Computed values

When a substitutional aluminum impurity at the germanium site (Al_Ge) (next to 1 Ge and 3 Sn) in ordered Ge0.75Sn0.25 [P3m1] (1 in 27) is calculated with r2SCAN, the density of states within about 0.4 eV of the Fermi level is 0.108 states/eV per atom. When a neutral tellurium vacancy (V_Te) (site 6 of 6) in BiSb3Te6 [Cm] (30-atom cell, from the pure elements) is calculated with PBE+D3(BJ), the formation energy is 1.87 eV. We ran PBEsol on a neutral silicon self-interstitial (Si_i) in ordered Si2.5Ge0.5N4 [Pm] (28-atom cell, from the pure elements) and found that its formation energy is 5.69 eV. When the (110) surface of L10 GaMn [P4/mmm] (11.3 Å film) is calculated with PBEsol, the surface energy is 1.73 J/m2. When a substitutional sulfur impurity at the fluorine site (S_F) (3-fold site) in strontium fluoride SrF2 [Pnma] (1 in 16) is calculated with PBE, the net spin moment of the cell is 1 μB and the largest spin moment on one atom is 0.431 μB. We ran PBE on cubic O3SrZr and found that its lattice constant a is 4.173 Å. In the lab, O3SrZr (Pm-3m) shows a = 4.154 Å (cubic perovskite, high-temperature phase, stable above 1360 K). We ran PBE on a substitutional germanium impurity at the phosphorus site (Ge_P) in F6LiP [R-3] (under +3% of biaxial strain in the (0001) plane (on the ordered crystal's own axes), 1 in 4) and found that its lattice constant a is 5.219 Å, its lattice constant c is 12.92 Å, its mean distance from the doped site to its 6 nearest neighbours is 1.820 Å and its change in volume per atom is 2.499 %. We ran vdW-DF-cx on ordered In0.5Ga0.5Te [R-3m] and found that its volume is 28.1 Å³/atom. When a substitutional cobalt impurity at the iron site (Co_Fe) in Heusler Fe2SnTi [Fm-3m] (25% Co) is calculated with PBEsol, the lattice constant a is 5.973 Å, the mean distance from the doped site to its 8 nearest neighbours is 2.586 Å and the change in volume per atom is 0.624 %. We ran LDA on a neutral aluminum vacancy (V_Al) in Al-Ir compound AlIr [R-3m] (32-atom cell) and found that its density of states within about 0.4 eV of the Fermi level is 0.521 states/eV per atom. When the (11-20) surface of titanium chromium carbide TiCrC2 [R-3m] (7.3 Å film) is calculated with r²SCAN+rVV10, the density of states within about 0.2 eV of the Fermi level is 0.545 states/eV per atom. We ran PBE on the indium aluminum oxide InAlO3 [Cm] and found that its density is 5.439 g/cm³, its mean distance to the nearest neighbour is 1.912 Å, its lattice constant a is 12.30 Å, its lattice constant b is 3.179 Å, its lattice constant c is 5.968 Å and its β of the conventional cell is 96.87 °. We ran PET-MAD-S 1.6 (machine-learned potential) on ordered In0.4Ga0.4Al0.2As [R3m] and found that its lowest optical phonon at the zone centre (negative if imaginary) is 36.97 cm⁻¹. We ran PET-OMat-S (machine-learned potential) on a neutral lead vacancy (V_Pb) in ordered Sn0.5Si1.5Ge3Pb [P31m] (36-atom cell, from the pure elements) and found that its formation energy is 0.93 eV. When the cadmium tin oxide CdSnO3 [R32] is calculated with AM05, the formation energy is -1.34 eV/atom. When the (11-20) surface of ordered HgS0.2Se0.4Te0.4 [R3m] (8.8 Å film) is calculated with PET-OMAD-S+D3(BJ) (machine-learned potential), the surface energy is 0.34 J/m2.